* tungsten impurity at the CSL Σ3 (111)[1-10] symmetric tilt boundary in face-centred cubic iridium, substitutional for Ir in the GB plane, 0.77 nm² per solute: r2SCAN (remark: this method missed its lab check) E_seg relative to a substitutional site in bulk Ir (negative if bound) -0.06 eV